Within r²SCAN, HfCoPd$_{2}$ (P4/mmm, no. 123) is found to have a nearest neighbours (Hf–Co) of 2.75 Å and a nearest neighbours (Pd–Pd) of 2.75 Å.

Within r²SCAN, Rh7Pt5 (C2/m) is found to have a nearest neighbours (Rh–Pt) of 2.70 Å and a nearest neighbours (Rh–Rh) of 2.70 Å.

Within r2SCAN+U, Li$_{6}$Co$_{2}$OF$_{11}$ (P1, no. 1) is found to have a nearest neighbours (Co–O) of 1.64 Å, a nearest neighbours (Li–F) of 1.79 Å and a nearest neighbours (Co–F) of 1.82 Å.

CdAl2GeO6 (C2/c) was studied in r²SCAN, where its nearest neighbours (Ge–O) equals 1.74 Å, its nearest neighbours (Al–O) equals 1.77 Å and its nearest neighbours (Cd–O) equals 2.29 Å.